crystal, space group, method, remark, conduction-band effective mass [m_0]
calcium mercury zinc telluride (CaHg2Zn2Te5), "R3m, rhombohedral", r²SCAN+D3(BJ), -, 0.08
Zn2SnS2Se, "P3m1, trigonal", DFT-r2SCAN, -, 0.21
MgGeTe2, "R-3m, rhombohedral", GLLB-SC, doubtful, 0.22
CuHg2BS4, "I-4, tetragonal", DFT (LDA), -, 0.08